{"compound": "CaTlInPbCl6", "space_group": "R3", "method": "PET-OMat-S (machine-learned potential)", "lowest zone-center optical phonon frequency (negative if imaginary) [cm-1]": 34.91}
{"compound": "YScAu2Ge2", "space_group": "P3m1", "method": "PET-MAD-S 1.6 (machine-learned potential)", "lowest zone-center optical phonon frequency (negative if imaginary) [cm-1]": 70.43}
{"compound": "Nb4MnCrB4", "space_group": "P4/m", "method": "HSE", "lowest zone-center optical phonon frequency (negative if imaginary) [cm-1]": 158.5}
{"compound": "YMn2Ga2", "space_group": "I4/mmm", "method": "MACE-MPA-0 (machine-learned potential)", "remark": "not the ground state", "lowest zone-center optical phonon frequency (negative if imaginary) [cm-1]": 87.26}